delafossite AgNiO₂ (R-3m, no. 166) was studied in r²SCAN, where its volumetric mass density equals 7.29 g/cm3, its formation energy ΔE_cp relative to the most competing phases equals -43 meV per atom, its cohesive energy of the solid equals 4.11 eV per atom and its N(E_F) equals 0.41 per eV per atom.

Within B3LYP, Ti2SiO6 (P-31m) is found to have a magnetic moment of 0.00 μ_B/atom.